| Compound | Symmetry | Functional | Result |
|---|---|---|---|
| Ca3P2 | P-3m1 | r2SCAN+rVV10 | ⟨V_Bader⟩(Ca) 15.1 Å^3; ⟨V_Bader⟩(P) 42.7 Å^3 |
| InAuMg2Se4 | I-42m | r2SCAN+rVV10 shifted to the HSE06 gap | index of refraction at 589 nm for light polarized perpendicular to the c-axis 2.82; n (E ∥ c, λ = 589 nm) 2.72 |
| Cu3LiBr4 | I-42m | r2SCAN | Li-site Vzz 0.00 ×10²¹ V/m²; Br-site Vzz -9.66 ×10²¹ V/m²; bromine electric field gradient (EFG) asymmetry parameter 0.04; absolute value of the nuclear quadrupole coupling constant of bromine 72.1 MHz; highest nuclear quadrupole resonance frequency of bromine 36.0 MHz |
| HgAgCs2Cl6 | I4/mmm | r2SCAN+rVV10 | ΔE_hull 9 meV per atom; cohesion energy 2.78 eV per atom; ρ 4.51 g cm⁻³; DFT+SOC formation energy -1.447 eV per atom |